Computed values

crystal, system, theory, remark, result
amorphous SiO2 with 4.1 OH per nm², "reaction C4H12NOSi* + H* → C4H13NOSi at a full inhibitor layer of bis(dimethylamino)dimethylsilane (bound by SiMe2(NMe2)2 + H* → SiC4H12N* + C2H7N; 2.1 per nm²), 1.45 nm² cell", r2SCAN+rVV10, one patch of a glass that a learned potential made; the slab has a lower form, H–O separation at the saddle point for the bond that forms 1.03 Å; O–Si separation at the saddle point for the bond that forms 2.05 Å; dTS(O–H) of the bond cleaved in the reaction 1.53 Å; dTS(O–Si) of the bond cleaved in the reaction 1.76 Å; TS imaginary frequency (lower bound) 238 cm^-1; zero-point energy correction to the activation energy -0.05 eV
"hydroxylated monoclinic-phase HfO2 (-111), OH site density 2.3 per nm² terminal plus 2.3 per nm² bridging", "reaction O-H* + SiPh(OMe)3 → O-SiPh(OMe)2* + MeOH (first ligand exchange), in-plane supercell area 1.31 nm²", r2SCAN+rVV10, the saddle covers only a later part of the step, TS distance between the H and O atoms that become bonded 1.26 Å; TS distance between the Si and O atoms that become bonded 1.76 Å; TS bond length of the O–H bond that is cleaved 1.12 Å; TS bond length of the Si–O bond that is cleaved 3.03 Å; lower bound on ν_imag at the transition state 181 cm^-1
amorphous Si3N4 with 4.3 NH2 and 4.3 NH per 100 Å² of surface, "reaction C2H3O2* + H2O → AcOH + OH* at a full inhibitor layer of acetic acid (bound by AcOH + NH2* → C2H3O2* + NH3; 4.3 per nm²), in-plane cell area 1.16 nm²", r2SCAN+rVV10, one patch of a glass that a learned potential made; the saddle covers only part of the step; the slab has a lower form; the top comes before the co-reactant splits, H–O separation at the saddle point for the bond that forms 1.64 Å; O–Si separation at the saddle point for the bond that forms 2.34 Å; dTS(O–H) of the bond cleaved in the reaction 0.99 Å; dTS(O–Si) of the bond cleaved in the reaction 1.71 Å; TS imaginary frequency (lower bound) 116 cm^-1; ΔZPE‡ relative to the separated reactants 0.12 eV
"hydroxylated α-Al2O3(0001), with 15.3 bridging OH per nm²", "reaction O-H* + O-Si(OEt)3* → (O)2Si(OEt)2* + EtOH (later ligand exchange; following O-H* + Si(OEt)4 → O-Si(OEt)3* + EtOH; the grafted Si is bonded to one O of the surface), 1.37 nm² cell", r2SCAN+rVV10, -, TS distance between the H and O atoms that become bonded 1.75 Å; TS distance between the Si and O atoms that become bonded 1.79 Å; TS bond length of the O–H bond that is cleaved 0.99 Å; TS bond length of the Si–O bond that is cleaved 1.75 Å; lower bound on ν_imag at the transition state 704 cm^-1